First-principles data

Compound; Space group; Case; Method; Result
antimony telluride; C2/m; (001) slab, 2 Te termination above Sb; r2SCAN+rVV10; calculated gap at face 0.33 eV
lutetium niobium chloride (LuNb6Cl18); R-3; (01-12) slab, 2 Cl termination above Cl; r2SCAN+rVV10; tensile surface stress averaged over directions 0.1 N/m